Computed values

## OsO3 [Pm-3m]
PET-OMAD-S (machine-learned potential) results
atomic volume: 13.0 Å^3/atom

## In4NP2As [R3m, rhombohedral]
GGA-PBE results
atomic volume: 24.5 Å^3/atom

## PbAlLa [I41md, tetragonal]
r²SCAN results
atomic volume: 28.1 Å^3/atom

## Al2YLaO6 [I-42m, tetragonal], biaxially strained by +3% in the (100) plane
GGA-PBEsol results
atomic volume: 10.9 Å^3/atom